Calculated properties

PBEsol gives LaYMo2N6 (lanthanum yttrium molybdenum nitride) in Amm2 (-2.25% biaxial strain in the (010) plane) a calculated band-gap energy of 0.59 eV.
r2SCAN+rVV10 predicts that HgZn5Se6 (mercury zinc selenide) in P3m1 has a calculated band-gap energy of 0.74 eV.
RS-DDH gives half-Heusler CoZrSb in F-43m a calculated band-gap energy of 1.40 eV.
DD-RSH-CAM gives titanium orthosilicate in P6_3mc a calculated band-gap energy of 8.98 eV.